{"compound": "Sr8NiCu2", "space_group": "C2/m", "method": "r2SCAN+rVV10", "Sr-4d N(E_F) per eV per Sr atom": 0.57, "Ni-3d N(E_F) per eV per Ni atom": 0.12, "Cu-3d N(E_F) per eV per Cu atom": 0.036}
{"compound": "BaScPt", "space_group": "P4/nmm", "method": "r2SCAN+rVV10", "Ba-5d N(E_F) per eV per Ba atom": 0.82, "Sc-3d N(E_F) per eV per Sc atom": 0.85, "Pt-5d N(E_F) per eV per Pt atom": 0.089}
{"compound": "Ba2SrAg", "space_group": "P4mm", "method": "DFT (r2SCAN)", "Ba-5d N(E_F) per eV per Ba atom": 0.58, "Sr-4d N(E_F) per eV per Sr atom": 0.56, "Ag-4d N(E_F) per eV per Ag atom": 0.021}
{"compound": "Li9SrCd3", "space_group": "C2/m", "method": "DFT (r2SCAN)", "Sr-4d N(E_F) per eV per Sr atom": 0.85, "Cd-4d N(E_F) per eV per Cd atom": 0.006}
{"compound": "Ba2Rh", "space_group": "P6_3mc", "method": "r2SCAN+rVV10", "Ba-5d N(E_F) per eV per Ba atom": 0.45, "Rh-4d N(E_F) per eV per Rh atom": 0.091}
{"compound": "NiPd2", "space_group": "Immm", "method": "DFT (r2SCAN)", "Ni-3d N(E_F) per eV per Ni atom": 0.90, "Pd-4d N(E_F) per eV per Pd atom": 0.59}
{"compound": "La2AlSi", "space_group": "P2_1/m", "method": "DFT (r2SCAN)", "La-5d N(E_F) per eV per La atom": 0.60, "La-4f N(E_F) per eV per La atom": 0.046, "Al-3p N(E_F) per eV per Al atom": 0.14, "Si-3p N(E_F) per eV per Si atom": 0.11}
{"compound": "MoNiAsO", "space_group": "Pmmn", "method": "DFT (r2SCAN)", "Mo-4d N(E_F) per eV per Mo atom": 0.79, "Ni-3d N(E_F) per eV per Ni atom": 0.45, "As-4s N(E_F) per eV per As atom": 0.042, "As-4p N(E_F) per eV per As atom": 0.17, "O-2p N(E_F) per eV per O atom": 0.077}
{"compound": "ScCo4Al8", "space_group": "I4/mmm", "method": "DFT (r2SCAN)", "Sc-3d N(E_F) per eV per Sc atom": 0.63, "Co-3d N(E_F) per eV per Co atom": 0.96, "Al-3p N(E_F) per eV per Al atom": 0.24}
{"compound": "Ca8ZnAl2", "space_group": "C2/m", "method": "DFT (r2SCAN)", "Ca-3d N(E_F) per eV per Ca atom": 0.21, "Zn-3d N(E_F) per eV per Zn atom": 0.002, "Al-3p N(E_F) per eV per Al atom": 0.25}